Simulation summary

crystal & case & method & remark & result \\
\hline
bare Cu(111) slab & reaction MoO2(acac)2 → MoO2(acac)* + acac* (MoO2(acac)2 = bis(acetylacetonato)dioxomolybdenum), supercell area of 1.48 nm² & rev-vdW-DF2//r²SCAN+rVV10 & not checked against measurements & reaction energy from the separated reactants to the adsorbed products, with the surface annealed -0.80 eV \\
bare Ru(0001) slab & reaction Co(CO)3(NO) → Co(CO)2(NO)* + CO*, supercell area of 1.01 nm² & r²SCAN+rVV10 & this method missed its lab check on barriers; the saddle may be that of another motion & surface reaction barrier starting from the adsorbed state 0.27 eV; E$_{TS}$ − E(separated reactants) -3.88 eV \\
a-HfO$_{2}$ with a surface OH coverage of 6.7 per nm² & reaction O-H* + HfCp(NMe2)3 → O-Hf(C5H5)(NMe2)2* + HNMe2 (HfCp(NMe2)3 = (cyclopentadienyl)tris(dimethylamido)hafnium) at a full inhibitor layer of acetic acid (bound by AcOH + OH* → C2H3O2* + H2O; 6.7 per nm²), less one molecule per cell,, 10 Pa gas pressure, 1.19 nm² cell & transition-state theory on rev-vdW-DF2//r²SCAN+rVV10 & not checked against measurements; a surface atom is drawn up, over an unknown barrier; from a constrained structure, not a true saddle; one patch of a glass that a learned potential made; the inhibitors move aside, over an unknown barrier; the top may be a constrained point on the way into the layer; with estimated vibrations & Arrhenius activation energy of the surface reaction starting from the adsorbed state at 250 °C 2.01 eV; log10 of the surface reaction rate constant relative to the adsorbed state, k in s⁻¹, T = 250 °C -11.3; log10 of the reactive sticking probability at 250 °C -24.8 \\
a-SiO$_{2}$ with a surface OH coverage of 4.1 per nm² & tricarbonyl(trimethylenemethane)ruthenium adsorbed on a full inhibitor layer of octylphosphonic acid (bound by OctPO3H2 + OH* → PC8H18O3* + H2O; 4.1 per nm²), less one molecule per cell,, supercell area of 1.45 nm² & r²SCAN+rVV10 & one patch of a glass that a learned potential made; the reference layer relaxed to a lower form; the slab has a lower form & closest C···H contact, C of the molecule to H of an inhibitor 2.64 Å; vertical position of the precursor's Ru atom relative to the topmost non-hydrogen atom of the unperturbed layer, positive above 1.2 Å; Bader charge of the adsorbate 0.00 e \\
bare W(110) & reaction C4H9S* → C4H9* + S* at a full inhibitor layer of butanethiol (bound by BuSH → C4H9S* + ½ H2; 6.1 per nm²), 1.48 nm² cell & r²SCAN+rVV10 & - & d$_{TS}$(S–C) of the bond cleaved in the reaction 2.47 Å; lower bound on the imaginary frequency along the reaction coordinate at the transition state 143 cm⁻¹; ZPE correction to the barrier -0.06 eV \\
pristine (100) surface of TiN & reaction Mo(cht)(CO)3 → C10H7MoO3* + H* (by C-H scission, on the surface's metal atoms; Mo(cht)(CO)3 = tricarbonyl(cycloheptatriene)molybdenum) at a full inhibitor layer of pyridine (bound by pyridine → C5H4N* + ½ H2; 4.5 per nm²), less one molecule per cell,, supercell area of 1.78 nm² & r²SCAN+rVV10 & - & interatomic distance between the reacting carbon and hydrogen atoms at the transition state 1.75 Å; interatomic distance between the reacting hydrogen and titanium atoms at the transition state 2.24 Å; interatomic distance between the reacting carbon and titanium atoms at the transition state 3.97 Å \\
Mo(110), with half a layer of O in threefold hollows (2×1) & (cyclopentadienyl)tris(dimethylamido)hafnium adsorbed, 1.12 nm² cell & transition-state theory on optB88-vdW//r²SCAN+rVV10 & not checked against measurements; crowded by its periodic images & Arrhenius parameter E$_{a}$ of molecular desorption at 250 °C 1.57 eV; 150 °C rate constant for desorption as the intact molecule, as log10(k/s⁻¹) 4.3; 250 °C rate constant for desorption as the intact molecule, as log10(k/s⁻¹) 7.9; 350 °C rate constant for desorption as the intact molecule, as log10(k/s⁻¹) 10.3; 450 °C rate constant for desorption as the intact molecule, as log10(k/s⁻¹) 12.0 \\
amorphous WO3 with 4.1 OH per nm² (a model of tungsten's native oxide), carrying the product of O-H* + Mo(NtBu)2(NMe2)2 → O-Mo(NtBu)2(NMe2)* + HNMe2 & H2 adsorbed, supercell area of 1.46 nm² & r²SCAN+rVV10 & one patch of a glass that a learned potential made; the precursor's own reaction is doubtful & closest H···O contact, H of the molecule to O of the surface 2.68 Å; Bader charge of the adsorbate 0.01 e \\
β-Si$_{3}$N$_{4}$(0001) surface terminated with 6.0 OH nm⁻² and 6.0 NH nm⁻² & reaction O-[C4H12NSi]* + MoCl5 → O-MoCl4* + [C4H12NSi]Cl at a full inhibitor layer of bis(dimethylamino)dimethylsilane (bound by SiMe2(NMe2)2 + H* → SiC4H12N* + C2H7N; 2.0 per nm²), 10 Pa gas pressure, 1.50 nm² cell & transition-state theory on HSE06-D3(BJ)//r²SCAN+rVV10 & not checked against measurements; an unconfirmed saddle; its electronic state is in doubt; the slab has a lower form; with estimated vibrations & log10 of the surface reaction rate constant relative to the adsorbed state, k in s⁻¹, T = 400 °C -15.8 \\
a-Al$_{2}$O$_{3}$ with a surface OH coverage of 7.2 per nm² & reaction O-[C4H12NSi]* + HfCl4 → O-HfCl3* + [C4H12NSi]Cl at a full inhibitor layer of bis(dimethylamino)dimethylsilane (bound by SiMe2(NMe2)2 + H* → SiC4H12N* + C2H7N; 1.8 per nm²), 10 Pa gas pressure, 1.11 nm² cell & transition-state theory on optB88-vdW//r²SCAN+rVV10 & not checked against measurements; an unconfirmed saddle; one patch of a glass that a learned potential made; the separated products may be too high; the slab has a lower form; with estimated vibrations & common logarithm of the net per-site reaction rate in s⁻¹ at 150 °C, competition from other reactions ignored -10.2; common logarithm of the net per-site reaction rate in s⁻¹ at 250 °C, competition from other reactions ignored -7.3; common logarithm of the net per-site reaction rate in s⁻¹ at 350 °C, competition from other reactions ignored -6.1 \\